* free-standing (001) slab of monoclinic (P21/c) HfO2 with 6 cation layers, Cl substituted for O at 2 Cl per O, 1 O replaced per 26 Å² on each face: r²SCAN+rVV10 (remark: not checked against measurements) percent change in the distance between cation planes 1 and 2 with respect to the bulk (counting inward from each surface and averaging the two) -8.3 %, percent change in the distance between cation planes 2 and 3 with respect to the bulk (counting inward from each surface and averaging the two) -2.6 %, percent change in the distance between cation planes 3 and 4 with respect to the bulk (counting inward from each surface and averaging the two) -1.8 %
* free-standing (111) slab of monoclinic (P21/c) Hf0.5Zr0.5O2 with 5 cation layers, alternating planes of hafnium and zirconium, subjected to a biaxial strain of -1.5%, pristine surfaces: r²SCAN+rVV10 (remark: this method missed its lab check) (d_1,2 − d_bulk)/d_bulk for cation planes numbered from the face with higher E_vac 0.2 %, (d_2,3 − d_bulk)/d_bulk for cation planes numbered from the face with higher E_vac 0.5 %, (d_3,4 − d_bulk)/d_bulk for cation planes numbered from the face with higher E_vac 0.5 %, (d_4,5 − d_bulk)/d_bulk for cation planes numbered from the face with higher E_vac 0.2 %
* free-standing (111) slab of monoclinic (P21/c) ZrO2 with 5 cation layers, uncovered surfaces, 1×2 periodic cell: r²SCAN+rVV10 (remark: this method missed its lab check) percent change in the distance between cation planes 1 and 2 with respect to the bulk (counting inward from each surface and averaging the two) -0.2 %, percent change in the distance between cation planes 2 and 3 with respect to the bulk (counting inward from each surface and averaging the two) 0.3 %